At the PBEsol ΔSCF on r2SCAN+rVV10 geometries level, a surface O atom (bonded to Si, and to Hf of the adsorbate; 0.4 Å below the adsorbate-free surface's top heavy atom) beside the adsorbed product of the step O-H* + Hf(OiPr)4 → O-Hf(OiPr)3* + iPrOH on α-cristobalite SiO2(101) with 4.9 single silanols per nm² (coverage 0.61 per nm²) (remark: its lab check passed, but had no case like this; the product may have lower forms) shows an O 1s BE (vs. E$_{vac}$ of the adsorbate-free surface, one-point calibration to experiment) of 536.82 eV and a binding energy offset of the oxygen 1s photoemission peak from the substrate's own peak of -1.12 eV.